ZrAgZn [P-6m2]
functional: DFT-r2SCAN
states at the Fermi level: 0.58 per eV per atom

GeSi [Pmma]
functional: DFT-r2SCAN
calculated least direct gap slope with log volume: 1.25 eV
hydrostatic bulk modulus: 84.5 GPa

K3NpF6 [P21/c]
functional: r²SCAN+U
other spins edge below the valence band top: 5.01 eV
other spins edge above the conduction band bottom: 0.13 eV

SrVCoAs2 [I-4m2]
functional: DFT-r2SCAN
spin polarisation at Fermi level: 100 %

Tl2MgF4 [I4/mmm]
functional: r²SCAN shifted to the HSE06 gap
onset of direct absorption at 1 per μm: 4.70 eV
calculated onset above band gap: 0.00 eV
onset of direct absorption at 10 per μm: 4.84 eV
direct absorption at 589 nm: 0.00 per μm
efficiency of an ideal solar cell 0.5 μm thick by direct absorption: 0.0 %

MgTaPd2 [P4/mmm]
functional: DFT-r2SCAN
wavelength (dip in reflectance): 410 nm
reflectance (dip in reflectance): 38 %

inverse spinel NiAl2O4 [Imma]
functional: r²SCAN+U
shear modulus: 119 GPa
Young's modulus: 304 GPa
Poisson ratio: 0.28
density: 4.51 g/cm³
hydrostatic bulk modulus: 226 GPa
universal anisotropy index: 0.29
experimental value: NiAl2O4 (spinel, Fd-3m): density 4.5 g/cm³ (X-ray density)

HfZrGa2 [I41md]
functional: DFT-r2SCAN
nearest neighbours (Ga–Ga): 2.52 Å
nearest neighbours (Hf–Ga): 2.80 Å
nearest neighbours (Zr–Ga): 2.80 Å

CuRuO3 [Im-3]
functional: r²SCAN+U
mean Bader basin volume (Cu): 9.8 Å³
mean Bader basin volume (Ru): 10.2 Å³
mean Bader basin volume (O): 10.1 Å³

CsCdRuBr6 [C2], 99Ru Mössbauer spectrum
functional: r²SCAN+rVV10
isomer shift against Ru metal (Ru): -0.69 mm/s
quadrupole coupling (Ru): 1.28 mm/s
field gradient Vzz (Ru): 16.6 ×10²¹ V/m²
field gradient's asymmetry (Ru): 0.38

BaAgAu3 [Cmcm]
functional: DFT-r2SCAN
states at Fermi level with spin-orbit coupling: 0.16 per eV per atom

Ta4Ir5Al [Pmmm]
functional: DFT-r2SCAN
calculated band gap: 0.00 eV